Crystal  Symmetry  Case  Theory  Strain energy [meV/atom]  Average in-plane stress (tensile positive) [GPa]
AgP₂  P2₁/c  +2% biaxial (100) strain at constant perpendicular cell length  DFT-PBEsol  8.282  3.484
In2TaNbO8  P2  -1.5% biaxial strain in the (010) plane  DFT-PBEsol  4.753  -4.224